DFT results

r²SCAN+rVV10 run on half-Heusler BiHfRh finished: volume = 21.4 Å³/atom